Computed values

WMoTa2S3Se5 (Cm)
functional: PET-MAD-S 1.6 (machine-learned potential)
remark: doubtful: it includes the strain energy of another functional's geometry
alloy formation enthalpy from the Cm parent compounds Ta2Mo2S3Se5 and Ta2W2S3Se5: 0.442 meV per atom